Calculations on the neutral nickel vacancy (site 1 of 2) in Ag1 F1 Ni1 O4 S1 (P1̄) (32-site supercell, all Δμ = 0 relative to the elemental phases) with r2SCAN meta-GGA yield an E_form of 4.15 eV.
With DFT-LDA, we obtain for the neutral zirconium vacancy (next to 2 In and 10 Zr) in In1 Zr7 (Fm3̄m) (32-atom simulation cell, In-rich chemical potentials) (remark: doubtful: it includes the strain energy of another functional's geometry) an E_form of 2.33 eV.
With r²SCAN+rVV10, we obtain for the neutral strontium vacancy in Cu1 F4 Sr1 (I4/mcm) (24-site supercell, all Δμ = 0 relative to the elemental phases) an E_form of 12.19 eV.
With DFT-LDA, we obtain for a neutral sulfur antisite on the tellurium site (site 2 of 5) in Mo3 S3 Te5 W1 (Pm) (24-site supercell, all Δμ = 0 relative to the elemental phases) (remark: doubtful: it includes the strain energy of another functional's geometry) an E_form of -0.82 eV.
With DFT (PBEsol), we obtain for the neutral gallium vacancy (site 1 of 3) in As5 Ga3 In3 P1 (Pm) (24-site supercell, all Δμ = 0 relative to the elemental phases) (remark: doubtful) an E_form of 3.18 eV.
Calculations on the neutral ruthenium vacancy in Co2 Ru1 Ta1 (I4/mmm) (32-site supercell, all Δμ = 0 relative to the elemental phases) with DFT (PBEsol) yield an E_form of 2.20 eV.
With MACE-MPA-0+D3(BJ) (machine-learned potential), we obtain for the neutral sulfur vacancy (site 2 of 5) in Mo4 S5 Se1 Te2 (Pm) (24-site supercell, all Δμ = 0 relative to the elemental phases) an E_form of 3.12 eV.
With AM05, we obtain for the neutral lead vacancy (site 2 of 4) in Pb4 S7 Se1 Sn4 (Pm) (32-site supercell, all Δμ = 0 relative to the elemental phases) (remark: doubtful: it includes the strain energy of another functional's geometry) an E_form of 1.48 eV.
With PET-OMat-S (machine-learned potential), we obtain for a neutral aluminum antisite on the arsenic site (next to 2 Al and 2 Ga) in ordered Ga₀.₇₅Al₀.₂₅As (Pmm2) (32-site supercell, all Δμ = 0 relative to the elemental phases) an E_form of 2.80 eV.
With HSE06 hybrid DFT, we obtain for the neutral rhodium vacancy in layered LiRhO₂ (R3̄m) (28-site supercell, all Δμ = 0 relative to the elemental phases) an E_form of 3.15 eV.
With DFT (PBEsol), we obtain for the neutral titanium vacancy (site 2 of 2) in Hf1 O8 Si1 Ti2 (P2) (24-site supercell, all Δμ = 0 relative to the elemental phases) an E_form of 14.99 eV.
With BEEF-vdW, we obtain for the neutral platinum vacancy in Ir2 La2 P3 Pt2 (I4̄m2) (36-site supercell, all Δμ = 0 relative to the elemental phases) (remark: doubtful: it includes the strain energy of another functional's geometry) an E_form of 1.50 eV.
With r2SCAN meta-GGA, we obtain for a neutral magnesium antisite on the palladium site in Mg5 Pd1 (P31m) (72-atom simulation cell, Mg-rich chemical potentials) an E_form of 0.04 eV.
With r2SCAN meta-GGA, we obtain for a neutral platinum antisite on the magnesium site in Bi2 Hf1 Mg1 Pt2 (Fdd2) (24-site supercell, all Δμ = 0 relative to the elemental phases) an E_form of 2.64 eV.
Calculations on a neutral Ge vacancy (site 2 of 3) in SnGeSe2 (P3m1) (36-atom cell, from the pure elements) with DFT (PBEsol) (remark: doubtful) yield an E_form of 0.57 eV.
Calculations on the neutral rhodium vacancy (6-fold site) in B2 Ba3 Rh7 (C2/m) (36-site supercell, all Δμ = 0 relative to the elemental phases) with r²SCAN+D3(BJ)+SOC (remark: doubtful: it includes the strain energy of another functional's geometry) yield an E_form of 1.41 eV.